Calculated properties

[PBEsol] Ru-Cu-Al compound Ru₃CuAl₆ in Amm2, (010) face, film thickness 4.3 Å: work function = 4.69 eV
[HSE06] Cs5H4Br in C2/m: calculated energy gap = 3.85 eV
[PBEsol] CuSbF6 in Fm-3m, Ge substituting for Sb, 1 in 4: electronic density of states near the Fermi level (within about 0.4 eV) = 0.298 states/eV per atom, spin polarization near EF = -55.46 %, total spin magnetic moment of the cell = 1.036 μ_B, largest single-site spin moment (m_max) = 0.306 μ_B
[HISS] Ba4PdCuZn2 in P-6m2, Ga substituting for Zn (next to 3 Pd), 1 in 8: electronic density of states near the Fermi level (within about 0.4 eV) = 0.733 states/eV per atom